Calculated properties

crystal, symmetry, system, theory, remark, result
CdZn₃S₄, Cm, "neutral sulfur vacancy defect (site 1 of 4), supercell size: 32 atoms, reference: pure elements", r2SCAN+D3(BJ)-ATM, -, E_f 3.6 eV
Cu₂HgSiSeTe₃, Cm, "cadmium substitutional on mercury, substituted fraction x = 1/4", hybrid DFT (HSE06), -, computed max. energy gap near E_F 0.812 eV; computed occupied-unoccupied gap 0.812 eV
BaVS₂O₈, R-3, "tungsten substitutional on vanadium, substituted fraction x = 1/4", DFT-PBEsol, -, total spin moment m_s of the cell 11 μB; largest on-site spin moment 2.366 μB
ThTlTe₂Cl, P-1, -, MS0, -, computed max. energy gap near E_F 1.694 eV; computed occupied-unoccupied gap 1.694 eV
BaScP, P4/nmm, -, PET-MAD-S 1.6 (machine-learned potential), -, elastic stiffness c44 3.60 GPa; ν_VRH 0.318
Ca3Mg2Ag, C2/m, "neutral Ag-on-Mg antisite (next to 4 Ag, 8 Ca and 2 Mg), 36-atom cell", DFT (r2SCAN), -, mean outward displacement of first-shell atoms from the defect site -0.016 Å; largest displacement magnitude among host-lattice atoms 0.158 Å
(110) MgSc₃Ru₂ surface, P4/mmm, film 6.8 angstroms in thickness, hybrid DFT (HSE06), doubtful: it includes the strain energy of another functional's geometry, surface energy per unit area 1.8 J/m^2
GaBNP, -, "zinc substitutional on gallium in a sheet, substituted fraction x = 1/8", hybrid DFT (HSE06), -, computed max. energy gap near E_F 1.898 eV; computed occupied-unoccupied gap 0.000 eV; largest on-site spin moment 0.226 μB
(110) Ag₂Cu₃Al₈ surface, Cmmm, film 13.7 angstroms in thickness, MACE-MPA-0 (machine-learned potential), -, surface energy per unit area 0.9 J/m^2
Pb₂HfZr₅O₁₄, Pm, -, DFT (r2SCAN), -, average electron effective mass 1.03 m_e
(100) Hg₃STe₂ surface, Imm2, film 6.7 angstroms in thickness, DFT-PBEsol, -, computed energy band gap 0.8 eV
Cd₃Zn₂S₃Te₂, Cm, -, PET-OMat-S (machine-learned potential), -, K_0 48 GPa